First-principles data

We ran PBEsol on the Sn_Pb defect in cotunnite (plumbous chloride) (space group #62) (on 1 of 8 sublattice sites) and found that its substitution energy is 0.44 eV. We ran PET-MAD-S 1.6 (machine-learned potential) on the Si_As defect in InAl3AsPSb2 (space group #25) (on 1 of 4 sublattice sites) and found that its substitution energy is 1.57 eV. We ran PBEsol on the W_Bi defect in Li2NbBiO6 (space group #146) (on 1 of 4 sublattice sites) (remark: doubtful) and found that its substitution energy is -5.85 eV. When the Se_As defect in Al2PAs (space group #160) (on 1 of 13 sublattice sites) is calculated with PBE+D3(BJ) (remark: doubtful: it includes the strain energy of another functional's geometry), the substitution energy is 0.10 eV. When the Nb_Mo defect in 2H-moly disulfide (space group #194) (+1.5% biaxial strain in the (0001) plane, 1/8 doping) is calculated with PBE+rVV10L (remark: doubtful: it includes the strain energy of another functional's geometry), the substitution energy is -0.52 eV. When the Ge_Ga defect in V6GaSi (space group #200) (on 1 of 4 sublattice sites) is calculated with PBE (remark: doubtful: it includes the strain energy of another functional's geometry), the substitution energy is -0.66 eV. We ran rSCAN on the Pb_Ga defect in In3GaP4 (space group #38) (-0.75% biaxial strain in the (001) plane, 1/4 doping) (remark: doubtful: it includes the strain energy of another functional's geometry) and found that its substitution energy is 1.74 eV. We ran RPBE on the Ta_La defect (5-fold site) in La2Bi (space group #139) (on 1 of 20 sublattice sites) (remark: doubtful: it includes the strain energy of another functional's geometry) and found that its substitution energy is 4.04 eV. When the Pb_Sb defect (site 3 of 3) in BiSbTe2 (space group #156) (on 1 of 9 sublattice sites) is calculated with PBE+D3(BJ) (remark: doubtful), the substitution energy is 0.39 eV. We ran MACE-MPA-0+D3(BJ) (machine-learned potential) on P substituting for O (next to 1 Ti) in HfTiO4 (space group P21/m) (1 in 32) and found that its substitution energy is 6.80 eV. When the Si_Al defect in 2H-AuAlO2 (on 1 of 8 sublattice sites) is calculated with PET-OMat-S (machine-learned potential), the substitution energy is 1.94 eV. We ran LDA on the F_H defect in fluorite-type niobium dihydride (on 1 of 16 sublattice sites) (remark: doubtful: it includes the strain energy of another functional's geometry) and found that its substitution energy is -1.43 eV. We ran PET-OMat-S (machine-learned potential) on Mg substituting for Ga (next to 1 As and 3 Sb) in Ga2AlAs2Sb (space group P3m1) (1 in 8) and found that its substitution energy is 0.38 eV. We ran PBE on the Bi_Hg defect in CdHgZn2Se2S2 (space group #6) (on 1 of 4 sublattice sites) (remark: doubtful: it includes the strain energy of another functional's geometry) and found that its substitution energy is 1.10 eV. When the Ga_Ge defect in GeSi9 (space group #160) (on 1 of 4 sublattice sites) is calculated with r2SCAN, the substitution energy is 0.59 eV. When Nb substituting for Ta in TaMoN2 (space group P-6m2) (1 in 9) is calculated with PET-OMat-S (machine-learned potential), the substitution energy is 0.04 eV.